Formula; System; Theory; Shortest Mo-Zn distance (adsorbate Mo, surface Zn) [Å]; Shortest F-Zn distance (adsorbate F, surface Zn) [Å]; max. Mo-F bond length (adsorbate) [Å]
MoF5 adsorbed on Mo(110) with an Zn precoverage of 14.3 nm⁻²; 1.12 nm² of surface per periodic cell; rev-vdW-DF2; 2.53; 2.05; 2.11